compound	space group	theory	remark	result	experiment
Pb2AsVO6	P4/mmm	PET-OMat-S (machine-learned potential)	-	elastic constant C44 77.97 GPa	-
CsBa2PBr2	P-6m2	SevenNet-l3i5 (machine-learned potential)	-	elastic constant C44 9.45 GPa; Poisson's ratio (Hill average) 0.294; longitudinal speed of sound in a polycrystal 2.954 km/s; transverse speed of sound in a polycrystal 1.594 km/s; elastic Debye temperature 153.0 K	-
Hf2Zr3O10	I4/mmm	MACE-MPA-0 (machine-learned potential)	-	elastic constant C44 44.12 GPa; Poisson's ratio (Hill average) 0.331; longitudinal speed of sound in a polycrystal 6.768 km/s; transverse speed of sound in a polycrystal 3.401 km/s; elastic Debye temperature 507.3 K	-
AuIn2	Fm-3m	r2SCAN	-	elastic constant C44 25.15 GPa; Poisson's ratio (Hill average) 0.355; longitudinal speed of sound in a polycrystal 3.138 km/s; transverse speed of sound in a polycrystal 1.488 km/s; elastic Debye temperature 173.6 K	Debye temperature = 187 K
ordered Hg0.25Zn0.75Se	P3m1	PET-OMAD-S (machine-learned potential)	-	elastic constant C44 19.60 GPa; Poisson's ratio (Hill average) 0.325; longitudinal speed of sound in a polycrystal 3.757 km/s; transverse speed of sound in a polycrystal 1.912 km/s; elastic Debye temperature 221.6 K	-
L10 PdFe	-	PET-OMat-S (machine-learned potential)	-	elastic constant C44 96.82 GPa; Poisson's ratio (Hill average) 0.275; longitudinal speed of sound in a polycrystal 4.957 km/s; transverse speed of sound in a polycrystal 2.760 km/s; elastic Debye temperature 381.7 K	-
NiCuAl	P3m1	EAM (force field)	doubtful: it relaxed to a cell whose proportions differ from the given one's by over 8%	elastic constant C44 20.82 GPa	-
Na2ReMoO6	R-3	MACE-MPA-0 (machine-learned potential)	-	elastic constant C44 32.46 GPa	-